Mn3RuSi (P212121) (element: N) was studied in the filling of voids (a learned potential's choice of filling), where its number of N atoms inserted per formula unit equals 1. Within the filling of voids (a learned potential's choice of filling), Mn2FeRhSi (P21) (element: N) is found to have a number of N atoms inserted per formula unit of 0.5.